Formula; Symmetry; Method; Calculated band gap [eV]
Ba3Y2TcO9; P-3m1; HSE06; 1.35